Calculated properties

| Formula | Symmetry | Case | Functional | Remark | Result |
|---|---|---|---|---|---|
| ordered Sn0.25Si0.75O2 | No. 10 | - | SevenNet-l3i5 (machine-learned potential) | - | cell volume per atom 9.0 A^3/atom |
| In2GeSiO7 | No. 8 | +2% (001) biaxial strain | DFT (PBEsol) | - | cell volume per atom 12.6 A^3/atom |
| MnSe | No. 216 | magnetic moments reversed on every other (111) plane | r2SCAN meta-GGA | - | net spin moment 0.00 Bohr magnetons per atom |
| ordered Ga0.5Al0.5N | No. 156 | -1% (0001) biaxial strain | DFT (PBEsol) | without LO-TO splitting | highest optical phonon frequency at Γ 708 1/cm |
| K6ZnS4 | No. 186 | [11-20] axis strained uniaxially by +0.75% | DFT (PBEsol) | - | strain energy 0.143 meV per atom; uniaxial stress (tension positive) 0.253 GPa |
| ordered Al0.5In0.5BSb2 | No. 115 | -1% (110) biaxial strain | r2SCAN meta-GGA | - | average DOS within approximately ±0.4 eV of the Fermi level 0.090 states/eV per atom |
| TiAl | No. 129 | [100] axis strained uniaxially by -1.5% | vdW-DF-cx | - | average DOS within approximately ±0.2 eV of the Fermi level 0.917 states/eV per atom; average Fermi velocity 2.708 10⁵ m/s; strain energy 1.727 meV per atom; uniaxial stress (tension positive) -2.504 GPa |
| MgZnPI | P3m1 | at 4 GPa | DFT (PBEsol) | - | hole effective mass (harmonic mean over directions) 0.547 m_0 |